| Formula | Symmetry | Case | Functional | Remark | Result |
|---|---|---|---|---|---|
| rhodium monosilicide | Pnma, No. 62 | Mgᵢ diffusion, b is the shortest and c the longest lattice vector | optB86b-vdW on r2SCAN geometries | not checked against measurements | activation energy for migration in the [010] direction 0.55 eV; E_m in the (100) plane 0.88 eV; activation energy for migration in three dimensions 1.70 eV; transition-state solution energy of Mg, highest saddle, vs. elemental bulk Mg 3.31 eV; energy of the true interstitial relative to the lowest-energy configuration, in which it occupies a host site 0.09 eV; interstitial migration energy E_m along a path that never takes a substitutional site 0.79 eV |
| magnesium monoxide | Fm-3m, No. 225 | Auᵢ diffusion, path: the lowest for long-range travel, charge +1 | hybrid DFT (HSE06) | not checked against measurements | migration energy ΔE_m 0.38 eV; activation volume for migration (positive when the barrier increases with pressure) 0.3 Å³; strain derivative of the migration barrier for biaxial strain in the (001) plane (tensile positive), minimum over orientations -26 meV/%; rate of change of the diffusion barrier with equibiaxial tensile strain in the (001) plane, highest value over orientations 40 meV/%; min. dE_m/dε over orientations (uniaxial stress ∥ [110], tensile ε > 0) -15 meV/%; maximum strain derivative of the migration barrier over orientations, uniaxial stress along [110] (tensile strain positive) 38 meV/% |
| zirconium(IV) carbide | Fm-3m, No. 225 | gold diffusing by the vacancy mechanism, substituting for C, as a complex with a vacant C site | optB86b-vdW on r2SCAN geometries | not checked against measurements; activation energies built on it missed their lab check | activation energy for migration in three dimensions 3.49 eV; highest saddle-point energy for solute jumps, relative to the most stable solute–vacancy pair 2.35 eV |
| niobium trialuminide | I4/mmm, No. 139 | antimony diffusing by the vacancy mechanism, substituting for Al, as a complex with a vacant Al site | PBEsol on r2SCAN geometries | not checked against measurements; activation energies built on it missed their lab check | E_m in the (001) plane 1.04 eV; E_m (3D), upper bound 1.95 eV; highest saddle-point energy for solute jumps, relative to the most stable solute–vacancy pair 1.03 eV |